Calculated properties

Formula, Symmetry, Case, Functional, Remark, Defect formation enthalpy ΔHf [eV]
Zr2Zn3, "P4/mbm, no. 127", "neutral V_Zr, 30-atom simulation cell, Zr-rich chemical potentials", r²SCAN, -, 3.57
Fe6GaGe, "P-6m2, no. 187", "neutral V_Fe (site 1 of 2), 24-atom simulation cell, with respect to the elemental phases", GGA-PBEsol, -, 1.38
Mg2NbRh4In, "P4/mmm, no. 123", "neutral V_Rh, 32-atom simulation cell, with respect to the elemental phases", HSE, doubtful: it includes the strain energy of another functional's geometry, 2.54
LuAlSi, Cmcm, "neutral Lu-on-Al antisite, 36-atom cell, from the pure elements", PET-OMAD-S (machine-learned potential), -, 0.30
Al5NP4, I-4, "neutral Al vacancy (next to 1 N), 30-atom cell, from the pure elements", rMS-RPBEl, doubtful: it includes the strain energy of another functional's geometry, 4.90
Ta2W4Mo, "R-3m, no. 166", "neutral V_W (next to 3 Mo, 4 Ta and 7 W), 28-atom simulation cell, with respect to the elemental phases", r²SCAN, -, 4.06
La2ScPt4Al3, "P-4m2, no. 115", "neutral Sc_Pt (site 1 of 3), 30-atom simulation cell, with respect to the elemental phases", HSE, doubtful: it includes the strain energy of another functional's geometry, 2.21
La2AgSi, "P21/m, no. 11", "neutral Si_i, 32-atom simulation cell, with respect to the elemental phases", HSE, doubtful: it includes the strain energy of another functional's geometry, -0.21
RbAlSbH, "R3m, no. 160", "neutral V_Sb, 32-atom simulation cell, with respect to the elemental phases", r2SCAN+D3(BJ)-ATM, doubtful, 3.59
Ba2LaFeO6, "Fm-3m, no. 225", "neutral V_O, 30-atom simulation cell, with respect to the elemental phases", r²SCAN, not the ground state, 2.24
Zn2Ga3Al6, "R-3m, no. 166", "neutral V_Zn, 44-atom simulation cell, with respect to the elemental phases", vdW-DF2, doubtful: it includes the strain energy of another functional's geometry, -0.44
PtSe, "P42/m, no. 84", "neutral Ne_i, 32-atom simulation cell, Se-rich chemical potentials", r²SCAN, -, 2.87
RuIr7, "Fm-3m, no. 225", "neutral V_Ru, 32-atom simulation cell, Ir-rich chemical potentials", optB86b-vdW, doubtful: it includes the strain energy of another functional's geometry, 1.42
SrMnBi2, "C2, no. 5", "neutral V_Bi (8-fold site), 32-atom simulation cell, with respect to the elemental phases", GGA-PBEsol, doubtful, 1.02
YRh2PdGa4, "R-3m, no. 166", "neutral Ga_Pd, 32-atom simulation cell, with respect to the elemental phases", rev-vdW-DF2, doubtful: it includes the strain energy of another functional's geometry, 2.07
CeCr2CSi2, P4/mmm, "neutral Cr-on-Si antisite, 24-atom cell, from the pure elements", HSE, doubtful: it includes the strain energy of another functional's geometry, 3.64
BaMg2Sb2, "C2/c, no. 15", "neutral O_i, 40-atom simulation cell, with respect to the elemental phases", r²SCAN, -, -2.62
InAl5N5As, "P3m1, no. 156", "neutral V_N (site 2 of 5), 36-atom simulation cell, with respect to the elemental phases", TM, doubtful: it includes the strain energy of another functional's geometry, 5.66
Hf6C5, R-3m, "neutral C vacancy (5-fold site), 33-atom cell, C-rich", r2SCAN+SOC, doubtful: it includes the strain energy of another functional's geometry, 0.57
Sc5Ru4Ga, "P4/mmm, no. 123", "neutral V_Ru (site 2 of 2), 40-atom simulation cell, with respect to the elemental phases", r2SCAN+rVV10, -, 1.33
Ba2CuGe3, "Fmmm, no. 69", "neutral V_Ge (site 1 of 2), 24-atom simulation cell, with respect to the elemental phases", rev-vdW-DF2, -, 1.75
InGa5P2As4, "Cm, no. 8", "neutral In_Ga (site 2 of 5), 36-atom simulation cell, with respect to the elemental phases", r²SCAN, -, 0.28
V2Ni13, "P-1, no. 2", "neutral v_V, 30-atom simulation cell, Ni-rich chemical potentials", vdW-DF2, doubtful: it includes the strain energy of another functional's geometry, 1.06
ordered RbSr0.5Ca0.5As, "P-4m2, no. 115", "neutral V_Ca, 24-atom simulation cell, with respect to the elemental phases", HSE, doubtful: it includes the strain energy of another functional's geometry, 3.92
Ca2MgPt4Si3, "P-4m2, no. 115", "neutral V_Si (5-fold site), 30-atom simulation cell, with respect to the elemental phases", MS-B86bl, -, 2.10
Sn2Pt3S3Se7, "P3m1, no. 156", "neutral S_Se (site 3 of 7), 45-atom simulation cell, with respect to the elemental phases", r2SCAN+rVV10, -, -0.28
W6PCl17, Imm2, "neutral Cl interstitial, 24-atom cell, from the pure elements", r²SCAN, doubtful: it includes the strain energy of another functional's geometry, 1.42
GeSi2, "P2/m, no. 10", "neutral V_Ge (site 2 of 2), 48-atom simulation cell, Ge-rich chemical potentials", HSE, doubtful: it includes the strain energy of another functional's geometry, 4.24
TiPt9Pd2, "P4/mmm, no. 123", "neutral V_Pd, 24-atom simulation cell, with respect to the elemental phases", PET-MAD-S 1.6 (machine-learned potential), -, 0.90
ordered In0.125Ga0.875P0.125Sb0.875, "Cm, no. 8", "neutral V_Sb (site 1 of 7), 32-atom simulation cell, with respect to the elemental phases", r²SCAN, -, 2.65
MnCoB2, "Pmc21, no. 26", "neutral Mn_Co, 32-atom simulation cell, with respect to the elemental phases", GGA-PBEsol, -, -0.30
ordered AlP0.125As0.625Sb0.25, "Cm, no. 8", "neutral V_Sb (site 1 of 2), 48-atom simulation cell, with respect to the elemental phases", MS0, doubtful: it includes the strain energy of another functional's geometry, 2.73